Computed values

Within AK13, AlGa₄N₃As₂ [P1] (remark: doubtful) is found to have a hole mass (harmonic mean over directions) of 0.429 m_e.
Within r2SCAN meta-GGA, ordered Rb₀.₅K₀.₅NaSe [P4mm] (remark: doubtful) is found to have a hole mass (harmonic mean over directions) of 1.337 m_e.
Within mBJ, Li₂LaSbO₄ [Imma] is found to have a hole mass (harmonic mean over directions) of 0.240 m_e.
Within DFT (PBEsol), CsK5S6 [Amm2] (remark: doubtful) is found to have a hole mass (harmonic mean over directions) of 2.776 m_e.